scheelite-type silver periodate by r²SCAN+D4 => field gradient Vzz at I 0.41 10²¹ V/m², asymmetry η of the gradient at I 0.00, frequency of ¹²⁷I's highest NQR line 2.10 MHz
CsNaI2F4 (C2/c) by r²SCAN+rVV10 => field gradient Vzz at I 210.92 10²¹ V/m², asymmetry η of the gradient at I 0.03, frequency of ¹²⁷I's highest NQR line 1052.4 MHz
H$_{5}$IO$_{3}$ (P2$_{1}$) by r²SCAN+D4 => field gradient Vzz at I 194.27 10²¹ V/m², asymmetry η of the gradient at I 0.01, frequency of ¹²⁷I's highest NQR line 969.5 MHz